Ca2O6PbZr in R3, rhombohedral, Se substituting for O (site 1 of 2), 1 out of 24 | DFT-LDA | calculated largest energy gap near the Fermi level: 1.479 eV | calculated gap between the highest occupied and lowest unoccupied levels: 1.479 eV
Cd4Zn2STe5 in P1, Al substituting for Zn (site 1 of 2), 1 in 6 | HSE | calculated largest energy gap near the Fermi level: 1.335 eV | calculated gap between the highest occupied and lowest unoccupied levels: 0.000 eV